According to RPBE//rev-vdW-DF2, the reaction O2* → 2 O* on Rh(211) precovered with 1.7 acac per nm² (1.78 nm² cell, acac: acetylacetonate) (remark: an adsorbed state may be short-lived) has an activation barrier from the adsorbed reactant of 0.17 eV.
According to GGA-PBEsol, randomly placed Hf atoms on Al sites in AlRu [Pm-3m] (defect-to-lattice-site ratio 2.8:100, corresponding to 6% of the aluminum positions) has a density of states at the Fermi level of 0.80 states/(eV atom).
At the r²SCAN+rVV10 level, a free-standing ZrO<sub>2</sub> slab (parent phase: monoclinic P21/c, orientation: (-101), cation layers: 8) (NH<sub>3</sub> adsorbed on both faces, 3 per 35 Å² on each) (remark: not checked against measurements) shows a mean bond length of NH2 bound to 2 cations (at the surface) of 2.33 Å, a mean Bader charge of NH2 bound to 2 cations (at the surface) of -0.64 e, a mean bond length of NH3 bound to 1 cation (at the surface) of 2.46 Å, a mean Bader charge of NH3 bound to 1 cation (at the surface) of 0.04 e, a mean bond length of O bound to 3 cations (at the surface) of 2.11 Å and a mean Bader charge of O bound to 3 cations (at the surface) of -1.32 e.
At the HSE06 on r²SCAN geometries level, a Zn atom (bonded to 4 O; 3.99 Å from the defect) at interstitial H (charge -1; as a hydroxyl; nearest metals Zn at 2.2 Å, Zn at 2.3 Å, Zn at 2.4 Å, Zn at 2.4 Å and Zn at 2.5 Å) in a-InZnO (In:Zn = 1:5) (remark: such values missed their lab check; a learned potential made the glass; metals trap two of the electrons, and in HSE06 such forms are almost never as stable as charge +1; includes a lasting rearrangement of the glass) shows a quadrupole coupling C_Q of ⁶⁷Zn of 29.5 MHz.
According to HSE, a fluorine–silicon defect pair (F<sub>O</sub>–Si<sub>Hf</sub>) in baddeleyite-type HfO<sub>2</sub> (charge 0, spin 1/2, on the O site with 3 Hf at a mean 2.08 Å, about C1 symmetry, nucleus: O with 3 Hf at 2.08 to 2.18 Å, 2.44 Å from the atom with the most spin) has an isotropic ¹⁷O hyperfine coupling a of -63.8 MHz, an axial ¹⁷O hyperfine coupling b (A∥ = a + 2b) of -6.78 MHz, a quadrupole coupling eQVzz/h of ¹⁷O of 0.55 MHz, a field-gradient asymmetry η of 0.76, a net spin on the atom (in its Voronoi cell) of 0.061 electrons and a net s spin on the atom (in its PAW sphere) of 0.007 electrons.
At the r²SCAN+rVV10 level, initially clean Mo(211) after adsorption of 16.5 S atoms per nm² (periodic surface cell, 0.97 nm² in area) (remark: a rebuilt layer, which a real surface needn't reach; from a provisional projection; r2SCAN+rVV10's magnetism here may be an artefact) shows a mean ICOHP of the intact back bonds to Mo before the modification (surface Mo bonded to 1 S of the added atoms) of -1.93 eV and a mean ICOHP of the intact back bonds to Mo after the modification (surface Mo bonded to 1 S of the added atoms) of -1.95 eV.
According to r²SCAN with semicore states, a Ga atom (bonded to 4 O at 1.81 to 1.87 Å) (the higher in coupling of 2 such) in amorphous mixed oxide of indium, gallium and zinc in the atomic proportions 3:2:1 (undefected host, quenched structure no. 5) (remark: such values missed their lab check; a learned potential made the glass) has a quadrupole coupling C_Q of ⁷¹Ga of 14.1 MHz.
According to HSE06 on r²SCAN geometries, an H atom (neighbours Ga at 1.64 Å (which has 3 O), Zn at 2.11 Å (3 O); nearest O at 2.62 and 2.77 Å) at an O vacancy holding one H (charge +1; as H on metal; the missing O was bonded to 1 Ga and 3 Zn; nearest metals Ga at 1.8 Å, Zn at 2.0 Å, Zn at 2.3 Å, Zn at 2.8 Å and Ga at 3.4 Å) in amorphous mixed oxide of indium, gallium and zinc in the atomic proportions 1:3:6 (remark: such values missed their lab check, which had only other elements; a learned potential made the glass) has a quadrupole coupling C_Q of ²H of 0.069 MHz and a field-gradient asymmetry η of 0.03.
At the HSE06-D3(BJ)//r²SCAN+rVV10 with a ωB97M-V cluster correction level, the reaction O-H* + ScCp3 → O-Sc(C5H5)2* + CpH (first ligand exchange) on (101) surface of α-cristobalite SiO<sub>2</sub> with 4.9 Q³ silanols per nm² (simulation box cross-sectional area: 1.63 nm2) (remark: not checked against measurements; a ligand has slipped in that state) shows an adsorption energy before reaction (negative if bound) of -1.28 eV.
According to r²SCAN+rVV10, the etch step F2(g) → F (on a further Si) + F (on the site's own Si), with the surface's Si-Si (the named bond) parted (the first reaction of F2 near the Si-Si back bond of (*O)(*Si)(*SiF)SiF; O inserted in one of its back bonds) on Si(100)-2×1 with the dangling bond of every dimer atom saturated by one F (simulation box with 1.18 nm² in-plane area) (remark: this method missed its lab check on barriers; another bond may react more easily; no saddle was found; the barrier from the intact adsorbed state is unknown) has an activation barrier (from the start of the path) of 0.00 eV.
According to r²SCAN, an ordered alloy with Re on 1 of 16 Ru sites in Ru [P63/mmc] (neutral Ru15Re cell of symmetry P-6m2, in tension along [0001], other stresses relaxed) has a strain energy (at 1% tensile strain) of 2.4 meV/atom, a strain energy (at 2.5% tensile strain) of 14.8 meV/atom, a strain energy (at 5% tensile strain) of 56.9 meV/atom, a strain energy (at 7.5% tensile strain) of 122.1 meV/atom, a strain energy (at 8.8% tensile strain) of 161.9 meV/atom and a strain energy (at 10% tensile strain) of 205.8 meV/atom.
According to r²SCAN-D4/SMD//B3LYP-D4, the OH⁻/N(CH<sub>3</sub>)<sub>4</sub>⁺-driven aqueous cleavage of the Si-N bond in the SiO_xN_y model cluster Si(OSiH<sub>3</sub>)(NH<sub>2</sub>)<sub>2</sub>-NHSiH<sub>3</sub> (associative mechanism, 3 additional explicit waters, preformed etchant complex at 1 mol/L) (remark: this method missed its lab check; the change with temperature is unreliable; probably overstates the barrier, as another protonated group would leave first; ωB97M-V's Si-N barriers are far below those from measured etch rates) has a log10 of the Eyring rate per bond in s⁻¹ (80 °C, 1 mol/L of preassociated etchant) of 3.6.
According to r²SCAN+rVV10, polar orthorhombic (Pca21) Hf0.5Zr0.5O2 with Ti on 12.5% of the cation sites ((001) film at 0% biaxial strain, one quasi-random Hf14Zr14Ti4O64 cell, uniform polarization reversal with oxygen crossing the cation planes, through Pbcm) has a mean travel of the anions relative to the cations of 0.709 Å and an effective charge of an anion over its travel of -2.03 e.
According to optB88-vdW on rev-vdW-DF2 geometries, an ordered monolayer of the alcohol C4H10O (R-OH → RO* + ½ H2, R = butyl) on clean Cu(100) single-crystal surface (molecules packed at 3.94 per nm², 1 to a cell) (remark: this kind of calculation missed its lab check; such changes were mostly too negative; noisy by about 0.05 eV) has a change in work function on coating of -1.34 eV.
According to r²SCAN+rVV10, the reaction Al(dmae)2* + F* → Al vacancy + AlF(dmae)2(g) (dmae = 2-dimethylaminoethoxide) at a top Al atom (originally bonded to 5 F) on α-AlF3(01-12) at its fivefold site (1.92 nm² cell) (remark: not checked against measurements; a state may be metastable) has a desorption energy of the etch product of 6.03 eV.
At the LAK on r²SCAN geometries level, an In atom (bonded to 6 O; 2.68 Å from the defect) at interstitial H (charge +1; as a hydroxyl; nearest metals Ga at 2.3 Å, In at 2.7 Å, In at 2.7 Å, In at 2.9 Å and In at 2.9 Å) in amorphous mixed oxide of indium, gallium and zinc in the atomic proportions 3:1:2 (remark: such values missed their lab check, which had only other elements; a learned potential made the glass; includes a lasting rearrangement of the glass) shows a quadrupole coupling C_Q of ¹¹⁵In of 200 MHz.